Simulation summary

With optB88-vdW//rev-vdW-DF2, we obtain for N2O* → NO* + N* on Ir(111) at a MeCp precoverage of 1.9 nm⁻² (A = 1.61 nm²) (remark: not checked against measurements) a reaction energy (each species adsorbed separately) of -0.95 eV.
With optB88-vdW//rev-vdW-DF2, we obtain for the surface reaction SiH3CH3(ads) → SiH2CH3(ads) + H(ads) on Ni/Si-terminated NiSi(111) initially covered with CO at 8.6 per nm² (A = 1.16 nm²) (remark: not checked against measurements; the surface itself rearranges; the layer rearranges into a higher form than its reference, and a lower one may exist) a reaction energy (each species adsorbed separately) of -0.22 eV.
With RPBE//rev-vdW-DF2, we obtain for the reaction RhCp(CO)2* → Rh(CO)2* + (Cp)* on Rh(100) (remark: this method puts whole depositions too far uphill; an adsorbate's ring lies on the surface, and has nearly left its metal) a reaction energy (each species adsorbed separately) of -1.09 eV.
Calculations on the etch step *OH + *OH → *O + H2O(g) (H2O forming from OH and a neighbouring OH; once the site has reacted with 2 HBr) on bare SnO2 rutile (110) (in-plane cell area of 1.29 nm²) with r2SCAN+rVV10 (remark: not checked against measurements; sensitive to the slab's thickness; the initial surface may have a lower form) yield a reaction energy (to the separated products) of 2.57 eV and a reaction energy (to the adsorbed products, before desorption) of 1.66 eV.
Calculations on the decomposition of CH3CH* into CH3C* and H* over Si/Ti-terminated TiSi2(131) in the C54 phase (lattice constants ordered a < b < c) with RPBE//rev-vdW-DF2 (remark: not checked against measurements) yield a reaction energy (each species adsorbed separately) of 0.34 eV.
With RPBE//rev-vdW-DF2, we obtain for the dissociation step *SiH3SiH → *SiH3 + *SiH on the (0001) facet of Ti5Si3 terminated by both Si and Ti (remark: not checked against measurements; the program warned about an electronic state) a reaction energy (each species adsorbed separately) of -0.88 eV.
Calculations on the SiBr3N(CH3)2* → N(CH3)2* + SiBr3* step on the Si-terminated ZrSi2(021) slab (bulk axes ordered c < a < b) with RPBE//rev-vdW-DF2 (remark: not checked against measurements) yield a reaction energy (each species adsorbed separately) of -0.94 eV.
With r2SCAN+rVV10, we obtain for the reaction P=O + H2 → P(H)-OH of one molecule with one P=O bond in phosphosilicate glass with one P to eight Si (modelled as Si32P4O74) (lowest found in a search over such bonds) (remark: this method missed its lab check on reaction energies; the glass is a bond-switching model) a reaction energy (from the free gas and the empty glass, negative if favourable) of 0.54 eV.
Calculations on the ligand transfer F* + AlH(CH3)2 → H* + AlF(CH3)2, which hands H to a top In atom (originally bonded to 3 O and 3 F) on fluorinated bixbyite In2O3(111), with 3.4 F per nm² (1.78 nm² cell) with RPBE//r2SCAN+rVV10 (remark: not checked against measurements) yield a reaction energy (from the separated reactants to the separated products) of -0.51 eV, a reaction energy (from the separated reactants to the adsorbed products, before desorption) of -0.80 eV and a desorption energy of the gaseous product of 0.29 eV.
With r2SCAN+rVV10, we obtain for the reaction WF5* → WF4* + F* (further dissociation; following WF6 → WF5* + F*; the grafted W is bonded to three O of the surface) on clean α-Al2O3(0001) surface (surface supercell of 1.37 nm²) (remark: not checked against measurements; the starting surface has a lower form) a reaction energy of -0.38 eV and a reaction energy (to the product, at the best site found) of -1.01 eV.
Calculations on the reaction Ge2H5* + H* → GeH2* + GeH4(g) (elimination from an adsorbed fragment; the group's GeH3 leaves with the other site's H, and its Ge atom bonds to that site) at two bonded surface atoms (Ge-Ge2H5 and Ge-H) on Si(110) with all other surface sites terminated by H (simulation cell of area 1.25 nm²) with HSE06-D3(BJ)//r2SCAN+rVV10 (remark: not checked against measurements) yield a reaction energy (to the separated products) of 1.89 eV, a reaction energy (to the adsorbed products, before desorption) of 1.64 eV and a desorption energy of the gaseous product of 0.24 eV.
Calculations on the reaction Al(CH3CH(CH2)CH3)(N(CH3)2)* → Al(CH3CH(CH2)CH3)* + N(CH3)2* on Al-terminated D023-ZrAl3(110) with optB88-vdW//rev-vdW-DF2 (remark: this method puts whole depositions too far uphill) yield a reaction energy (each species adsorbed separately) of 0.03 eV.
With PBE0-D3(BJ) on r2SCAN+rVV10 geometries, we obtain for the reaction S-S + HCl → S-Cl + H-S of one molecule with one S-S bond in non-crystalline GeS2 (mean value for 3 representative bonds) (remark: the same calculation in r2SCAN+rVV10 missed its lab check on reaction energies; a learned potential made the glass; many such bonds gave no path) a reaction energy (from the free gas and the empty glass, negative if favourable) of 0.47 eV.
Calculations on H elimination from adsorbed cyclo[CH2CH2CH2CH2CH] to adsorbed cyclo[CH2CH2CH2CHCH] plus adsorbed H on the Al-terminated Ni2Al3(10-11) surface with rev-vdW-DF2 (remark: not checked against measurements) yield a reaction energy (each species adsorbed separately) of -0.25 eV.
With rev-vdW-DF2, we obtain for the elementary step CH3OH* + O* ⟶ CH3O* + OH* on O-precovered Mo(110) at 6.2 O per nm² (A = 1.12 nm²) (remark: not checked against measurements) a reaction energy (each species adsorbed separately) of -0.51 eV.
Calculations on the AlCl2* → AlCl* + Cl* step on a η2-CuAl(001) slab with Al/Cu termination, Miller indices referred to axes b < c < a with RPBE//rev-vdW-DF2 (remark: this method puts whole depositions too far uphill) yield a reaction energy (each species adsorbed separately) of -0.07 eV.
With rev-vdW-DF2//r2SCAN+rVV10, we obtain for the reaction O-H* + O-GaCl2* → (O)2GaCl* + HCl (later ligand exchange; following O-H* + GaCl3 → O-GaCl2* + HCl; the grafted Ga is bonded to one O and two OH of the surface) on hydroxylated (010) surface of β-Ga2O3 with terminal and bridging OH densities of 5.8 and 5.8 nm⁻², respectively (surface supercell of 1.37 nm²) (remark: not checked against measurements) a reaction energy (to the separated products) of 1.54 eV, a reaction energy (to the separated products, at the best site found) of 1.51 eV, a reaction energy (to the adsorbed products, before desorption) of 1.20 eV and a desorption energy of the gaseous product of 0.35 eV.
With r2SCAN+rVV10//rev-vdW-DF2, we obtain for the reaction HfH(cyclo[CCHCHCHCH])(NH)* → Hf(cyclo[CCHCHCHCH])(NH)* + H* on Hf/N-terminated HfN(100) (remark: this method puts whole depositions too far uphill) a reaction energy (each species adsorbed separately) of 0.86 eV.
Calculations on MoO2* → MoO* + O* on the Si-terminated Mo5Si3(110) surface with rev-vdW-DF2 (remark: this method puts whole depositions too far uphill) yield a reaction energy (each species adsorbed separately) of -0.22 eV.
Calculations on the reaction RuH(PF3)3* → Ru(PF3)3* + H* on Al/Ru-terminated RuAl(110) with optB88-vdW//rev-vdW-DF2 (remark: this method puts whole depositions too far uphill) yield a reaction energy (each species adsorbed separately) of -0.20 eV.
Calculations on the reaction Mg-O-H* + ZnEt2 → Mg-O-ZnEt* + C2H6 (next cycle's ligand exchange; following O-H* + MgCp2 → O-Mg(C5H5)* + CpH and then O-Mg(C5H5)* + H2O → O-Mg(OH)* + CpH; the grafted Mg is bonded to two O and one OH of the surface) on hydroxylated α-cristobalite SiO2(101) (single silanols, 4.9 OH/nm²) (simulation cell of area 1.63 nm²) with HSE06-D3(BJ)//r2SCAN+rVV10 (remark: not checked against measurements; other bonds change too; the starting surface has a lower form) yield a reaction energy (from the separated reactants to the separated products) of -2.30 eV, a reaction energy (from the separated reactants to the adsorbed products, before desorption) of -2.45 eV and a desorption energy of the gaseous product of 0.15 eV.
Calculations on the surface reaction MoI4* + SiI3* → MoI3* + SiI4* on the Si-terminated (10-11) surface of hexagonal MoSi2 with r2SCAN+rVV10//rev-vdW-DF2 (remark: this method puts whole depositions too far uphill; the surface itself rearranges; an adsorbate has partly split) yield a reaction energy (each species adsorbed separately) of 1.23 eV.
Calculations on the decomposition of surface-bound CCHCHO to surface-bound CCHCO and hydrogen adatom on Pt(111) with RPBE//rev-vdW-DF2 (remark: not checked against measurements) yield a reaction energy (each species adsorbed separately) of -0.38 eV.
Calculations on the reaction GeH3C4H9(g) → GeH2C4H9* + H* (dissociative adsorption) at neighbouring atoms of two dimers in one row (bare Si and bare Si) on clean silicon (001) surface with the 2×1 reconstruction (simulation cell of area 2.36 nm²) with HSE06-D3(BJ)//r2SCAN+rVV10 (remark: not checked against measurements; a state with two lone dangling bonds may have a lower, spin-polarized form) yield a reaction energy (from the separated reactants to the product) of -2.52 eV.
Calculations on Ni(CH3N(CH3)CH2CHN(CH3)CH3)* → Ni* + CH3N(CH3)CH2CHN(CH3)CH3* on the Al-terminated NiAl(100) surface with optB88-vdW//rev-vdW-DF2 (remark: this method puts whole depositions too far uphill) yield a reaction energy (each species adsorbed separately) of -0.01 eV.
With optB88-vdW//rev-vdW-DF2, we obtain for SiH3CH3(a) → CH3(a) + SiH3(a) on Si-terminated Mo3Si(110) with 3.7 adsorbed PF3 per nm² (A = 1.35 nm²) (remark: not checked against measurements; the layer rearranges into a higher form than its reference, and a lower one may exist) a reaction energy (each species adsorbed separately) of 0.40 eV.
With RPBE//rev-vdW-DF2, we obtain for the reaction Ru(acac)2(CO)2* → Ru(CH3C(O)CHC(CH2)O)(acac)(CO)2* + H* on Ru(10-11) (acac: acetylacetonate) (remark: this method puts whole depositions too far uphill) a reaction energy (each species adsorbed separately) of -1.42 eV.
Calculations on the reaction Si-Si + HBr → Si-Br + H-Si of one molecule with one Si-Si bond in a-Si:H with 10 at.% H (H12Si108 model) (lowest value found among bonds of this type) with PBE0-D3(BJ) on r2SCAN+rVV10 geometries (remark: the same calculation in r2SCAN+rVV10 missed its lab check on reaction energies; a learned potential made the glass; some cells of the glass have a lower form) yield a reaction energy (from the free gas and the empty glass, negative if favourable) of -1.94 eV.
Calculations on Co(CO)2* ⟶ Co(CO)* + CO* on Al/Co-terminated CoAl(110) with an Al(CH3) areal density of 6.6 per nm² (A = 0.91 nm²) with r2SCAN+rVV10//rev-vdW-DF2 (remark: this method puts whole depositions too far uphill; the layer rearranges into a higher form than its reference, and a lower one may exist; an adsorbed state may be short-lived; the slab's lower magnetic state isn't used) yield a reaction energy (each species adsorbed separately) of -0.88 eV.
Calculations on the reaction Zr-O + NH3 → Zr-NH2 + H-O of one molecule with one Zr-O bond in amorphous Zr2Al2O7 (at one 2.17 Å bond picked for a low transition state, with the attacked Zr bonded to 7 O, and the leaving O to 1 Al and 2 Zr at angles of 99° and 138° to the bond) with rev-vdW-DF2 on r2SCAN+rVV10 geometries (remark: the same calculation in r2SCAN+rVV10 missed its lab check on reaction energies; a learned potential made the glass; other bonds change too; the search is unsure in glasses with a metal; the attacked bond doesn't fully break) yield a reaction energy (from the free gas and the empty glass, negative if favourable) of 0.93 eV.
With RPBE//r2SCAN+rVV10, we obtain for the reaction SiH2Cl* → SiH2* + Cl* (decomposition of an adsorbed fragment; the group's Cl moves to a surface Si atom that is three or more bonds from its site, and its Si atom bonds to a surface Si atom that is two bonds from its site) at the two atoms of one dimer (Si-SiH2Cl and Si-Cl) on otherwise clean Si(001)-2×1, with one P atom in the nearest like top site that isn't bonded to the site (2.36 nm² cell) (remark: not checked against measurements; a state with two lone dangling bonds may have a lower, spin-polarized form; its electronic state is in doubt; the reference surface relaxed to a lower form) a reaction energy of -0.25 eV.
With RPBE//rev-vdW-DF2, we obtain for loss of NH2 from Mo(N(CH3)2)4(NH2)* to give Mo(N(CH3)2)4* + NH2* on Mo/N-terminated β-Mo2N(001) (remark: this method puts whole depositions too far uphill) a reaction energy (each species adsorbed separately) of -0.05 eV.